Calculated properties

HgCd₄S₃Te₂(010) surface (Cm) (4.3 Å thick film) was studied in r2SCAN+D4, where its surface energy per unit area equals 0.3 J/m2.
Within HSE06, Ni₅Ge(100) surface (C2/m) (11.0 Å thick film) (remark: doubtful: the run may have ended in a false, metastable or unconverged electronic or spin state) is found to have a vacuum work function of 4.1 eV.